First-principles data

Formula; Symmetry; System; Method; Remark; Result
HNEtMe adsorbed on Ir(111), with a quarter layer of O in fcc hollows (2×2); -; non-dissociative adsorption, θ = 0.98 nm⁻²; r2SCAN+rVV10; -; "deformation energy of the surface 0.17 eV; E(adsorbate in adsorbed geometry) − E(relaxed free adsorbate) 0.17 eV; interaction energy of adsorbate and substrate frozen in their adsorbed geometries -2.17 eV; nonlocal correlation contribution to the adsorption energy (dispersion) -0.50 eV"
isolated H⁰–Rb⁰ atom pair; -; lowest electronic state found, relative to the separated-atom limit; scalar-relativistic r2SCAN; not checked against measurements; interaction energy ΔE_int at 2 Å -1.471 eV
HfO2; Pca2_1, no. 29; Re substitutional on Hf; r2SCAN; -; "nearest-neighbour distance dNN of Re (neighbour: O), charge +1 1.97 Å; magnitude of the Re displacement from its lattice site for defect charge +1 0.05 Å; nearest-neighbour distance dNN of Re (neighbour: O), charge 0 2.01 Å; magnitude of the Re displacement from its lattice site for defect charge 0 0.26 Å; nearest-neighbour distance dNN of Re (neighbour: O), charge -1 2.04 Å; magnitude of the Re displacement from its lattice site for defect charge -1 0.42 Å"
anatase TiO2 supercell of 8 formula units with 1 Ba substituting for Ti and 2 F for O; -; energetically preferred among sampled configurations, mechanically free; HSE06 on r2SCAN+rVV10 geometries; "the same calculation in r2SCAN+rVV10 missed its lab check; the rutile cell is partly reconstructed; these methods wrongly put other TiO2 phases below rutile"; total energy with respect to the rutile phase -173.6 meV per formula unit
the reaction BOC(CH3)(CHC(CH3)(O))* → acac* + B* on Rh(111); -; acac: acetylacetonate; harmonic transition-state theory on optB88-vdW//rev-vdW-DF2; "the same calculation in rev-vdW-DF2 missed its lab check on barriers; a much lower path may exist"; "lg(k_fwd/s⁻¹) at 200 °C -3.4; lg(k_fwd/s⁻¹) at 300 °C -0.5; lg(k_fwd/s⁻¹) at 400 °C 1.5; log10 of the backward rate constant in site⁻¹ s⁻¹ at 300 °C and unit coverages 8.0"
short-circuited Pt(110)/Hf0.5Zr0.5O2(001)/Pt(110) capacitor with a polar Pca2_1 film; -; monodomain ordered-alloy ferroelectric 8 cation layers thick, fcc Pt constrained to its in-plane lattice, abrupt interfaces, polarization with respect to Fm-3m fluorite; PBEsol on r2SCAN+rVV10 geometries; "the same calculation in HSE06 missed its lab check; the electrode is strained by up to 5.7%; an electrode reconstructed"; "electron SBH at the interface on the tail side of the polarization vector 2.29 eV; conduction-band offset from the electrode Fermi level (P toward the interface) 2.74 eV; depth of the valence-band maximum below the electrode Fermi level (P away from the interface) 1.76 eV; hole barrier Φh at the interface with positive bound polarization charge 1.30 eV"
Si–O bond cleavage in Si(OH)3-OB(OH)2 (a borosilicate glass cluster model) by HF2⁻ in aqueous solution; -; extra explicit waters: 3, etchant: 1 M, mechanism: associative; LC-ωPBE-D3(BJ)/SMD//B3LYP-D4; this method missed its lab check; "ΔG‡ at 25 °C (maximum rise in G from the reactants or any prior minimum) 44.5 kJ/mol; log10 of the reaction rate per bond in 1/s from the Eyring equation at 25 °C with 1 M etchant 5.0"
surface-bound Si(CH3)3(OC(CF3)(CHC(CF3)(O))) on Ru(0001); -; -; detailed balance with unit sticking on r2SCAN+rVV10//rev-vdW-DF2; the same calculation in rev-vdW-DF2 missed its lab check on binding energies; "log₁₀ of the desorption rate coefficient in s⁻¹ at 200 °C -17.0; log₁₀ of the desorption rate coefficient in s⁻¹ at 300 °C -10.4; log₁₀ of the desorption rate coefficient in s⁻¹ at 400 °C -5.8"
gas-phase dissociative electron attachment e⁻ + WF6(PMe3) → WF5(PMe3) + F⁻; -; -; PBE0-D3(BJ)//ωB97X-D3(BJ); not checked against measurements; 0 K thermochemical threshold energy 0.69 eV
gaseous Mo(EtCp)(CO)2⁺; -; singlet, rearranged, cation of: dicarbonyl(ethylcyclopentadienyl)molybdenum; PBE0-D3(BJ)//ωB97X-D3(BJ); a ground state's spin is unsure; singlet–triplet splitting ΔEST (triplet minus singlet, no ZPE) 0.02 eV
hydroxylated α-Al2O3 (0001) facet with bridge-bonded OH at a surface concentration of 15.3/nm²; -; Zr atom (bonded to 4 Br, and to 3 O of the surface) of intact adsorbed ZrBr4, adsorbed at an areal density of 0.73/nm²; PBEsol ΔSCF on r2SCAN+rVV10 geometries; "its lab check passed, but had no case like this; its calibration, in a metal, may not carry over; less sure for a transition metal in a compound"; EB(Zr 3d5/2) (adsorbate-free surface E_vac = 0, calibrated to one experimental line) 185.93 eV
aqueous Ge–Ge hydrolysis of the germanium model cluster Ge(GeH3)2(OH)–GeH3; -; +3 explicit H2O, pure H2O, direct, no adduct; ωB97M-V/SMD//B3LYP-D4; "this method missed its lab check; no saddle was found, so a constrained structure stands in for it"; electronic energy of the first transition state relative to the separated reactants (Ge-O forms and Ge-Ge breaks) 97.8 kJ/mol
gas-phase reaction SiH3OCH3 → SiHOCH3 + H2; -; -; r2SCAN+rVV10//PBE0-D3(BJ); the same calculation in ωB97M-V missed its lab check on main-group barriers; activation enthalpy at 298 K (one step) 246.6 kJ/mol
reaction BHI(g) + e⁻ → BI(g) + H⁻(g); -; -; CCSD(T)//ωB97X-D3(BJ); not checked against measurements; 0 K thermochemical threshold energy 2.08 eV
gas-phase dissociation Ti(OMe)⁻ → Ti⁻ + OCH3; -; -; ωB97M-V//ωB97X-D3(BJ); not checked against measurements; ΔE_diss(0 K) 4.51 eV
prereaction complex for the ligand exchange WCl5(g) + Zn(C2H5)2(g) → W(C2H5)Cl4(g) + Zn(C2H5)Cl(g); -; 2S+1 = 2; ωB97M-V//ωB97X-D3(BJ); "not checked against measurements; strong spin-orbit coupling is left out"; H_rel (298 K, separated reactants as zero) -23.6 kJ/mol
amorphous multicomponent oxide with In, Ga and Zn cations in a mole ratio of 1:3:6; -; "Zn atom (with a share of the trapped electrons; neighbours O at 1.94, 1.94 and 2.37 Å; nearest metal Ga at 2.36 Å; 1.82 Å from the defect) at an O vacancy holding one H (charge -1; as H on metal; the missing O was bonded to 2 Ga and 2 Zn; nearest metals Ga at 1.3 Å, Zn at 1.8 Å, Zn at 2.0 Å, Zn at 3.1 Å and Ga at 3.6 Å)"; r2SCAN; "not checked against measurements; a learned potential made the glass; metals trap two of the electrons, and in HSE06 such forms are almost never as stable as charge +1; includes a lasting rearrangement of the glass; without the cell's charged background, about 0.2 eV higher per unit of positive charge; with the core hole its sign may differ"; "Zn 1s binding energy shift in the initial-state approximation, relative to the Zn mean in the pristine film 0.92 eV; initial-state Zn 1s core-level binding energy shift relative to the same atom in the defect-free structure 0.56 eV"
Cu2O(100) with 5.6 bridging OH/nm² (model of native copper oxide); -; "reaction Mo(NMe2)4 → Mo(NMe2)3* + NMe2* (with further changes of bonds; Mo(NMe2)4 = tetrakis(dimethylamido)molybdenum), A = 1.43 nm² per cell"; HSE06-D3(BJ)//r2SCAN+rVV10; "r2SCAN+rVV10 missed its lab check on barriers; a lower path may exist; its electronic state is in doubt"; "energy barrier with respect to the adsorbed state 0.85 eV; ETS relative to the separated reactants -0.40 eV"
ordered Hf0.5Zr0.5O2; Pc, no. 7; La substitutional on Hf, polar orthorhombic phase, Hf and Zr in alternate (001) planes, charge +2, spin 3/2, about C1 symmetry, nucleus: O with 2 Zr at 2.09 to 2.34 Å, 1 Hf at 2.20 Å and 1 O at 2.25 Å, 2.78 Å from the atom with the most spin; HSE06; "a lower, rearranged state exists; the defect's images may have set the spin's place"; p-orbital spin population in the atom's PAW sphere 0.440 electrons
the gas-phase reaction AlMeCl2(SMe2) → AlMeCl2 + Me2S; -; -; PBE0-D3(BJ); -; "Al-S bond length to the leaving ligand in the reactant 2.427 Å; total Mayer-Wiberg bond order to the leaving ligand 0.50; relaxed force constant of the bond that breaks 81 N/m; sum of Bader atomic charges over the leaving ligand in the reactant 0.04 e; De to unrelaxed fragments 142 kJ/mol"
fourth transition state in the aqueous cleavage of the Si-N bond of Si(NH2)3-NHSiH3 (a cluster model of silicon nitride) by HF with HCl; -; "3 further explicit waters, etchant at 1 mol/L, its parts already together, associative path; at this point: H transfer"; B3LYP-D4/C-PCM; -; "length of the Si–N bond to the leaving group 1.883 Å; absolute value of the imaginary frequency 469 1/cm"
bare Mo(110); -; "Mo(CO)6 adsorbed on a full inhibitor layer of aniline (bound by aniline → C6H6N* + ½ H2; 2.6 per nm²), 1.54 nm² cell"; rev-vdW-DF2//r2SCAN+rVV10; not checked against measurements; molecular ΔE_ads (negative for binding) -0.42 eV
initially bare m-ZrO2(-111) after substitution of 1.5 O/nm² by 2 Br per O removed; -; removal of one surface atom as ZrBr4(g), surface area of 1.33 nm² per cell; HSE06//r2SCAN+rVV10; "not checked against measurements; an upper bound"; E_rem, lowest value among the sites found, any ligands sourced from the surface 7.07 eV
bare Si(100), with buckled dimers (p(2×2)); -; "band of the rock of CH3 bonded to C (mixed with the C-C stretch of CH3 bonded to C; rock of CH3 bonded to N; the 2nd highest in wavenumber of 4 such; 5 modes per cell) at the reacting site after the step Hf(NEtMe)4 → Hf(NEtMe)3* + NEtMe*, 1.2 nm² cell"; rev-vdW-DF2; "not checked against measurements; the product may have lower forms"; absolute IR intensity A per cell (E-field perpendicular to the surface) 5.2 km/mol